Simulation summary

* isolated system of one neutral chlorine atom and one neutral niobium atom, lowest potential curve found, separated-atom asymptote set to zero: scalar-relativistic MP2 (remark: not checked against measurements) interaction energy ΔE_int at 0.8 Å 293.6 eV, interaction energy ΔE_int at 0.9 Å 186.6 eV, interaction energy ΔE_int at 1 Å 117.2 eV, interaction energy ΔE_int at 1.1 Å 75.31 eV, interaction energy ΔE_int at 1.2 Å 49.09 eV, interaction energy ΔE_int at 1.3 Å 30.62 eV
* bare Cu(111) slab, reaction HfCl4 → HfCl3* + Cl* at a full inhibitor layer of (dimethylamino)dimethyl(octyl)silane (bound by SiMe2(nOct)(NMe2) → SiC12H28N* + ½ H2; 1.3 per nm²), less one molecule per cell,, cell footprint 1.48 nm²: r2SCAN+rVV10 (remark: not checked against measurements) transition-state energy relative to the separated reactants -1.39 eV, activation energy from the adsorbed state 0.23 eV, TS energy on the inhibited surface relative to that on the uninhibited surface, each at its best site -0.28 eV, reaction energy to the adsorbed products, relative to the separated reactants -1.42 eV
* Mo, P_Mo: RPBE (remark: the same calculation in PBEsol missed its lab check) isotropic elastic dipole (positive for lattice expansion) -6.9 eV
* CH3C(CH)N* on the Si-terminated hexagonal MoSi2(10-11) surface: rev-vdW-DF2 net charge of the adsorbed species by Bader analysis -1.86 e, Δφ on adsorption at 1.07 nm² per adsorbate -0.51 eV, harmonic ν_max of the adsorbate 3045 cm^-1
* an extra Li atom in organosilicate glass (SiCOH) with two methyl groups to three Si, charge +1, Fermi level at mid-gap, mean over cells' lowest sites: HSE06 on r2SCAN geometries (remark: not checked against measurements; the glass is a bond-switching model) insertion energy relative to an isolated Li atom -3.28 eV
* CHCHCHCHCH adsorbed on Ni-terminated δ-Ni2Si(100) (axes b < a < c): RPBE//rev-vdW-DF2 (remark: the same calculation in rev-vdW-DF2 missed its lab check) formation energy with CH4(g) and H2(g) as reference states 7.08 eV
* bcc W(110) / FeB-type TiSi(010) junction, layers listed bottom to top, 9:2 commensurate supercell, up to 2.5% strain, close-packed directions misaligned by 4° between successive crystals: RPBE (remark: the same calculation in r2SCAN missed its lab check; an idealized interface) Wad (TiSi on W) 3.51 J m-2
* a-InGaZnO (In:Ga:Zn = 2:1:2), O atom (of a hydroxyl; neighbours Zn at 2.09 Å (which has 4 O), In at 2.19 Å (6 O), In at 2.20 Å (6 O); H at 0.998 Å; 1.0 Å from the defect) at interstitial H (charge +1; as a hydroxyl; nearest metals In at 2.6 Å, Zn at 2.7 Å, In at 2.7 Å, In at 2.7 Å and In at 2.8 Å): HSE06 on r2SCAN geometries (remark: such values missed their lab check; a learned potential made the glass; the sign means little, as η is near 1) ¹⁷O quadrupole coupling constant (C_Q) -4.51 MHz, quadrupole asymmetry parameter η 0.91
* reaction [FeF4(H2O)2]⁻ + F⁻ ⇌ [FeF5(H2O)]²⁻ + H2O in aqueous solution: r2SCAN-D4/SMD//B3LYP-D4 with no outer waters (remark: the same calculation in ωB97M-V/SMD missed its lab check; the method's mean absolute error on like measurements is 8.8 log units) log10 of the stability constant at 25 °C 10.0
* gas-phase electron-impact dissociative ionization W(CO)5(PH3) + e⁻ → CO⁺ + W(CO)4(PH3) + 2e⁻: B2GP-PLYP-D3(BJ)//ωB97X-D3(BJ) (remark: not checked against measurements) thermochemical onset at 0 K 16.10 eV
* single Pt adatom on the bare Ti termination of TiN(111), before reaction with the surface: RPBE (remark: the same calculation in r2SCAN+rVV10 missed its lab check; the slab's magnetism may be an artefact) adatom binding energy Eb, free-atom reference (positive = bound) 6.17 eV
* methylated a-SiO2 (SiOCH model) with 2.8 Si-CH3 and 1.4 OH per nm², reaction O-H* + SiH3(nBu) → O-SiH2(nBu)* + H2 (SiH3(nBu) = butylsilane), in-plane cell area 1.45 nm², pressure of the gas 10 Pa: transition-state theory on rev-vdW-DF2//r2SCAN+rVV10 (remark: this method missed its lab check on sticking probabilities; one patch of a glass that a learned potential made; the slab may have a lower form) Arrhenius activation energy of the reaction from the adsorbed state at 250 °C 1.46 eV, common logarithm of the forward reaction rate coefficient (per second, from the adsorbed state) at 250 °C -2.4, log10 of the back-reaction rate constant in s⁻¹ at 250 °C -11.9, log10 γ (γ = reaction probability per collision) at 250 °C -15.5
* gallium zinc oxide (amorphous, 1 Ga per 1 Zn), O atom (bonded to 2 Ga and 1 Zn; 3.26 Å from the defect) at interstitial H (charge -1; as H on metal; nearest metals Ga at 1.6 Å, Ga at 2.2 Å, Ga at 3.0 Å, Zn at 3.1 Å and Zn at 3.3 Å): LAK on r2SCAN geometries (remark: such values missed their lab check; a learned potential made the glass; usually not the lowest form at this charge) ¹⁷O quadrupole coupling constant (C_Q) 5.36 MHz
* a-SiOC (9 at.% C, H-free, Si42C10O64 supercell), reaction Si-O + H2 → Si-H + H-O of one molecule with one Si-O bond, mean of representative bonds, n = 3: rev-vdW-DF2 on r2SCAN+rVV10 geometries (remark: the same calculation in r2SCAN+rVV10 missed its lab check on reaction energies; the glass is a bond-switching model; at some sites the attacked bond doesn't fully break) ΔE_rxn (vs. free molecule + empty glass, negative = favourable) 1.57 eV
* interstitial C at the asymmetric 52.2° grain boundary (3 -4 0)/(2 -11 10) (Σ75) in CsCl-type RuAl, site ranked 1 of 125 from the most stable by a learned potential, 0.75 solute atoms per nm²: RPBE (remark: not checked against measurements) ΔE_seg relative to the lowest-energy bulk site in RuAl (negative values favor segregation) -1.36 eV
* HfSiO4 glass, one He atom, most stable site in a single supercell, center 2.76 Å from the nearest unperturbed host atom, shortest guest–host distance d(He–O) = 2.76 Å: PBE0-D3(BJ) on r2SCAN+rVV10 geometries (remark: not checked against measurements; a learned potential made the glass) E(host + dissolved gas) − E(host) − E(free gas) -0.03 eV
* a-InGaZnO (In:Ga:Zn = 3:2:1), O atom (bonded to 2 In, 1 Ga and 1 Zn at 1.86 to 2.23 Å), quenched sample no. 1, free of defects: LAK on r2SCAN geometries (remark: such values missed their lab check; a learned potential made the glass) ¹⁷O quadrupole coupling constant (C_Q) -1.39 MHz
* anion dissociation (TiHF3⁻ → TiF3⁻ + H, gas phase): ωB97M-V//ωB97X-D3(BJ) (remark: not checked against measurements) 0 K dissociation energy 2.94 eV
* the aqueous cleavage of the Sn-O bond of Sn(CH3)(OH)2-OSn(OH)2CH3 (a cluster model of a tin-oxo resist) by H2PO4⁻, 3 further explicit waters, etchant at 1 mol/L, a path on which the metal first binds the new group: ωB97M-V/SMD//B3LYP-D4 (remark: this method missed its lab check; includes the metal's uptake of water; the metal may hold too few waters; forms with a further bridge, which can be much lower, were left out) ΔG of the reactant complex vs. separated reactants (25 °C) -13.8 kJ mol⁻¹, ΔG for forming the first intermediate, with the bond unbroken and a new non-water ligand on the metal, from the separate reactants at 25 °C -43.8 kJ mol⁻¹, G(INT2) − G(separated reactants) at 25 °C (bond intact, new non-aqua ligand on the metal) -26.0 kJ mol⁻¹, Gibbs free energy change from the isolated reactants to transition state 3 (tin–oxygen bond scission) at 25 °C -5.1 kJ mol⁻¹, Gibbs free energy of the product complex relative to the separated reactants at 25 °C -8.7 kJ mol⁻¹
* Ta2N [P-3m1], randomly placed H atoms on N sites, 6.1 per 100 lattice sites, or 18% of the N sites: LDA on PBEsol geometries density of states at the Fermi level 0.46 states/(eV atom)
* tetragonal (P42/nmc) ZrO2 with La on 12.5% of the cation sites, Ge on 6.25% of the cation sites and compensating vacancies on 3.12% of the O sites, stress-free, one quasi-random Zr26La4Ge2O62 cell: r2SCAN+rVV10 (remark: the tetragonal cell is distorted, and is tetragonal only on average) crystal volume per cation-sublattice site 34.68 Å3
* the aqueous cleavage of the Ge-Ge bond of Ge(GeH3)(OH)2-GeH3 (a cluster model of germanium) by HF with acetic acid, 3 further explicit waters, etchant at 1 mol/L, its parts already together, associative path: r2SCAN-D4/SMD//B3LYP-D4 (remark: this method missed its lab check) ΔG of the reactant complex vs. separated reactants (25 °C) 6.2 kJ mol⁻¹, free energy of TS1 with respect to the isolated reactants at 25 °C (Ge–F formation with 2 H transfers) 43.9 kJ mol⁻¹, Gibbs free energy of the first intermediate (adduct) relative to the separated reactants at 25 °C 7.6 kJ mol⁻¹, ΔG(TS2) vs. separated reactants (Ge-Ge breaks, H transfer, 25 °C) 123.2 kJ mol⁻¹, Gibbs free energy change at 25 °C from the separated reactants to the second intermediate, with the bond broken and a new group bonded to the central atom 112.0 kJ mol⁻¹, Gibbs energy ΔG of transition state 3 (involving 2 hydrogen transfers) at 25 °C referenced to the reactants at infinite separation 112.6 kJ mol⁻¹
* gas-phase ion-pair formation e⁻ + GeCl(OEt) → Ge(OEt)⁺ + Cl⁻ + e⁻: CCSD(T)//ωB97X-D3(BJ) (remark: not checked against measurements) thermochemical onset at 0 K 7.12 eV
* otherwise H-covered Si(001)-2×1, with one As atom in the nearest like top site that isn't bonded to the site, reaction SiHCl3(g) → SiHCl2* + Cl* (dissociative adsorption) at the two atoms of one dimer (bare Si and bare Si), no H on As, 2.36 nm² cell: HSE06-D3(BJ)//r2SCAN+rVV10 (remark: r2SCAN+rVV10 missed its lab check on barriers) activation barrier relative to the adsorbed state 0.14 eV, transition-state energy relative to the separated reactants -0.40 eV, reverse reaction barrier 2.26 eV, overall energy barrier (largest rise from any state to a later one) 0.14 eV